Computed values

Within GFN1-xTB (tight binding), SnSi4C3Ge2 (I-4m2) is found to have a density of states within about 0.2 eV of the Fermi level of 0.100 states/eV per atom.
Within PBE, InGaSb2 (P3m1) is found to have a density of 5.343 g/cm³, a mean distance to the nearest neighbour of 2.745 Å, a lattice constant a of 4.532 Å, a lattice constant c of 7.481 Å and a mean distance from the In site to its 4 nearest neighbours of 2.835 Å.
As measured, FeCo (Pm-3m) has a saturation moment per atom of 2.4 μB (nearly complete atomic order). Within LDA, B2 FeCo (Pm-3m) is found to have a net magnetic moment of 2.15 μB per atom.
Within PBEsol, HgNa2I4 (I-4) ((001) biaxial strain, ε = +1%) is found to have a hole mass (harmonic mean over directions) of 0.829 m_e, an energy relative to the unstrained cell of 0.169 meV/atom and a mean in-plane stress, positive in tension of 0.057 GPa.